Task: estimate the DFT (PBEsol) result for orthorhombic Cd3F2Br3Cl (Fmm2) (remark: doubtful: the cell and its end members may not have kept one structure).
Answer: ΔH_mix relative to Cd3F2Br4 (I4/mmm) and Cd3F2Cl4 (I4/mmm) 0.544 meV atom⁻¹